At the r2SCAN+rVV10 level, arsenic on the antimony site in Zn2Ni9Sb (space group No. 123) (1 in 4) shows an energy of substitution of -0.14 eV. According to PET-OMat-S (machine-learned potential), zinc on the aluminum site in AlCu2Ti (space group No. 225) (1 in 8) has an energy of substitution of 0.46 eV. At the DFT (PBEsol) level, the (11-20) surface of Ag3Cu4 (space group R-3m) (6.8 Å film) shows a calculated E_g of 0.00 eV. At the r2SCAN meta-GGA level, VTiAs (space group No. 129) shows a calculated E_g of 0.00 eV. At the DFT-LDA level, V2NAs (space group P63/mmc) (remark: doubtful: it includes the strain energy of another functional's geometry) shows a formation energy from the elements of -1.04 eV/atom. At the DFT (PBEsol) level, the (110) surface of AgCd (space group Pm-3m) (11.7 Å film) (remark: doubtful) shows a N(E) within ~0.2 eV of E_F of 0.370 states/eV per atom. According to HSE06 hybrid DFT, GaIn3Se4Te4 (space group No. 1) has a mean interatomic distance between indium and its 4 nearest neighbouring atoms of 2.763 Å. At the DFT (PBEsol) level, beryllium on the aluminum site (site 1 of 3) in Al3Ga4InAs8 (space group No. 6) (1 in 6) shows a calculated widest DOS gap near the Fermi level E_F of 0.663 eV and a calculated E_gap (HOMO-LUMO) of 0.000 eV. At the r2SCAN meta-GGA level, palladium on the copper site (site 2 of 2) in kesterite-type ZnCu2GeTe4 (1 in 8) shows an energy of substitution of 0.18 eV. According to DFT-LDA, bromine on the magnesium site in MgC2 (space group No. 136) (1 in 16) (remark: doubtful) has a calculated widest DOS gap near the Fermi level E_F of 0.723 eV. At the DFT (PBEsol) level, the (010) surface of Sr2CeIrO6 (space group P21/c) (11.7 Å film) shows an average nearest-neighbor distance ⟨d_NN⟩ of 2.091 Å, a slab thickness d between the centres of the outermost atoms of 10.66 Å and a shortest interatomic contact of 1.858 Å. At the r2SCAN meta-GGA level, the (11-20) surface plane of RaAs2O6 (space group No. 162) (9.9 Å film) shows an E_surf of 0.65 J/m^2. At the HSE06 hybrid DFT level, PtCaBa (space group No. 129) (remark: doubtful) shows a N(E) within ~0.2 eV of E_F of 0.441 states/eV per atom. According to r2SCAN meta-GGA, cesium on the barium site (7-fold site) in MgBa2As2 (space group No. 36) (1 in 12) has an energy of substitution of 2.81 eV. At the vdW-DF3-opt2 level, the (11-20) surface of Sc4Ir3Ag (space group R-3m) (11.4 Å film) (remark: doubtful: it includes the strain energy of another functional's geometry) shows an E_surf of 1.69 J/m^2. According to PET-OMat-S (machine-learned potential), a neutral Ti-on-Nb antisite (site 2 of 3) in Nb2TiC3 (space group C2/m) (36-atom cell, from the pure elements) has an energy of formation of -0.77 eV. According to HISS, the (010) surface of ZnTiO3 (space group Cmc21) (13.7 Å film) has an E_vac − E_VBM of 7.73 eV. At the DFT (PBEsol) level, the (10-10) surface plane of SnCuCa (space group No. 189) (19.1 Å film) shows an E_surf of 1.00 J/m^2. At the DFT-LDA level, the (110) surface plane of CoV10 (space group No. 12) (7.7 Å film) shows an E_vac − E_F of 4.23 eV. At the r2SCAN+SOC level, the (0001) surface plane of Mo2VTi2 (space group No. 166) (4.5 Å film) (remark: doubtful: it includes the strain energy of another functional's geometry) shows an E_surf of 2.30 J/m^2. According to r2SCAN meta-GGA, the (100) surface plane of Sn2Pb3SeTe4 (space group No. 139) (8.9 Å film) has an E_surf of 0.23 J/m^2. At the HSE06 hybrid DFT level, Na2Sb2Se3S (space group Pm) shows a median optical transition energy of 4.118 eV and an alloy formation enthalpy from the R-3m parent compounds NaSbSe2 and NaSbS2 of 2.362 meV/atom. According to EAM (force field), AlCuW (space group No. 151) (remark: without LO-TO splitting) has a highest phonon wavenumber at q = 0 (without LO–TO splitting) of 284 cm^-1. At the HSE06 hybrid DFT level, the (100) surface plane of Co2SrGeN (space group No. 63) (5.8 Å film) shows an E_vac − E_F of 3.69 eV. At the r2SCAN meta-GGA level, GaAlB2As4 (space group Amm2) shows a unit cell dimension a of 3.662 Å, a unit-cell parameter b of 7.314 Å and a unit cell dimension c of 10.78 Å. At the SCAN+rVV10 level, a neutral Ba vacancy in BaMnPtO6 (space group P312) (54-atom cell, from the pure elements) (remark: doubtful: it includes the strain energy of another functional's geometry) shows an energy of formation of 10.70 eV. According to PET-MAD-S 1.6 (machine-learned potential), Ge substituting for In (site 4 of 4) in In4Au3SnBi (space group P3m1) (1 in 16) has an energy of substitution of 0.79 eV. At the MACE-MPA-0 (machine-learned potential) level, Nb2S3 (space group No. 12) shows an elastic-constant Debye temperature T_D of 367.9 K. According to HSE06 hybrid DFT, Hf3Co6B3Si2Ge (space group Fmm2) has a N(E) within ~0.4 eV of E_F of 0.266 states/eV per atom and an alloy formation enthalpy from the I4mm parent compounds HfCo2BSi and HfCo2BGe of 3.054 meV/atom. According to r2SCAN meta-GGA, the (100) surface plane of NiNb8 (space group No. 139) (4.8 Å film) has an average nearest-neighbor distance ⟨d_NN⟩ of 2.680 Å, a slab thickness d between the centres of the outermost atoms of 2.822 Å and a shortest interatomic contact of 2.632 Å. According to DFT (PBEsol), tellurium on the arsenic site in Al3AsSb2 (space group No. 119) (1 in 9) has a calculated widest DOS gap near the Fermi level E_F of 0.927 eV and a calculated E_gap (HOMO-LUMO) of 0.000 eV. According to HISS, Au2Ir6TaY7 (space group No. 44) (far pair) has a N(E) within ~0.4 eV of E_F of 0.420 states/eV per atom.